* monoclinic lithium chromium titanium oxide Li2Cr3TiO8 (C2/m): hybrid DFT (HSE06) computed band gap 1.64 eV
* orthorhombic SiS (Cmc21): hybrid DFT (HSE06) computed band gap 0.78 eV
* monoclinic Ga2S3 (Cc): G0W0 with spin-orbit coupling computed band gap 3.38 eV [measured: band gap = 3.2 eV]
* orthorhombic Nd3N2SeBr (Pnma): r2SCAN+D4 (remark: 4f levels left out) computed band gap 1.36 eV
* orthorhombic NaCaBN2 (Pnma): hybrid DFT (HSE06) computed band gap 3.00 eV
* KAlSb4 (Pnma), start: r²SCAN: GW (G0W0 from r2SCAN) computed band gap 0.88 eV
* Pb4Ti3TeO13 (R3m): r2SCANh computed band gap 2.45 eV
* orthorhombic LaInO3 (Pnma), start: r²SCAN: GW (G0W0 from r2SCAN) computed band gap 4.73 eV
* KMgP (P4/nmm): hybrid DFT (HSE06) computed band gap 2.58 eV
* monoclinic Ba2(O2)F2 (C2/m): hybrid DFT (HSE06) computed band gap 5.07 eV
* rhombohedral Pt2CuSn4 intermetallic (R-3m): r2SCAN+rVV10 computed band gap 0.00 eV
* Ra2TmInSe5 (Cmc21): hybrid DFT (HSE06) (remark: 4f levels left out) computed band gap 2.05 eV
* monoclinic sodium gallium sulfide Na3GaS3 (P21/c): hybrid DFT (HSE06) computed band gap 4.00 eV
* trigonal PdAs2O6 (P-31m): hybrid DFT (HSE06) computed band gap 3.50 eV
* tetragonal KNaLaNbO5 (P4/nmm): hybrid DFT (HSE06) computed band gap 5.09 eV
* rhombohedral scandium hafnium nitride Sc2HfN2 (R-3m): DFT (r2SCAN) computed band gap 0.00 eV
* monoclinic Ba6Si2O (P21/c): hybrid DFT (HSE06) computed band gap 0.33 eV
* AcSnO (P4/nmm): hybrid DFT (HSE06) computed band gap 0.00 eV
* rhombohedral Te4O9 (R-3): evGW0 computed band gap 4.38 eV
* orthorhombic cadmium beryllium selenide CdBeSe2 (Pna21): hybrid DFT (HSE06) computed band gap 2.86 eV
* TlV5Se8 (Cm): r2SCAN+rVV10 computed band gap 0.26 eV
* CaMgGeO4 (Pnma): hybrid DFT (HSE06) computed band gap 5.53 eV
* hexagonal zinc titanium nitride ZnTi3N2 (P63/mmc): DFT (PBEsol) computed band gap 0.00 eV
* rhombohedral indium molybdenum oxide In6MoO12 (R-3): DFT (r2SCAN) computed band gap 2.72 eV
* triclinic Cu16Ga15CrSe24S8 (P1): hybrid DFT (HSE06) computed band gap 0.77 eV
* trigonal InSiS3 (P-31m): hybrid DFT (HSE06) computed band gap 2.56 eV
* tetragonal Cu15Mg8Ge8TaTe32 (I-4): r2SCAN+rVV10 computed band gap 0.00 eV
* NdCoGa (Pnma), no spin: DFT (r2SCAN) (remark: 4f levels left out) computed band gap 0.00 eV
* orthorhombic Cd2SiO4 (Pnma): DFT (r2SCAN) computed band gap 2.30 eV
* hexagonal aluminum zirconium nitride AlZr3N2 (P63/mmc): hybrid DFT (HSE06) computed band gap 0.00 eV
* orthorhombic lutetium yttrium oxide LuYO3 (Pnma): DD-r2SCANH with spin-orbit coupling computed band gap 7.24 eV
* orthorhombic yttrium nickel carbide Y4Ni2C5 (Pmm2): DFT (r2SCAN) computed band gap 0.00 eV